First-principles data

- atomic Cl adsorbed on Si-terminated IrSi(011) (axes b < a < c) precovered with 4.4 PF3 per nm², simulation cell of 1.57 nm² in the surface plane: RPBE//rev-vdW-DF2 (remark: the same calculation in rev-vdW-DF2 missed its lab check on clean surfaces) adsorption energy (negative if bound) -2.69 eV, change in adsorption energy from the clean surface (positive if weaker) 0.61 eV
- AlCl adsorbed on the ZrAl3(110) surface, D0₂₃ structure, Al-terminated: RPBE//rev-vdW-DF2 (remark: the same calculation in rev-vdW-DF2 missed its lab check; some starts fell apart, so it may be short-lived) adsorption energy (negative if bound) -1.62 eV, formation energy (against Al(s), HCl(g) and H2(g)) -1.28 eV
- InMe3 adsorbed on Ge(110), with one H on each top Ge atom, coverage 0.74 per nm², intact: ωB97M-V//r2SCAN+rVV10 (remark: not checked against measurements) adsorption energy (negative if bound) -0.50 eV
- Zr(NMe2)4 adsorbed on a free monolayer of h-BN, coverage 0.74 per nm², intact: HSE06-D3//r2SCAN+rVV10 (remark: not checked against measurements) adsorption energy (negative if bound) -0.74 eV